orthorhombic Co$_3$FeGe (space group Cmcm) | PBEsol | formation energy from the elements: -0.12 eV per atom
orthorhombic Co$_4$Ge$_2$Si$_2$Ta$_3$ (space group Immm) | HSE06 | formation energy from the elements: -0.33 eV per atom